compound & symmetry & case & method & computed lowest direct band-gap energy E$_{dir}$ [eV] & lab value \\
\hline
SrTa$_2$O$_6$ (strontium metatantalate) & P-31m & (11-20) surface, 10.6 Å thick film & r2SCAN+D3(BJ)-ATM & 4.725 & bulk SrTa2O6 (orthorhombic, Pnma): band gap 4.4 eV \\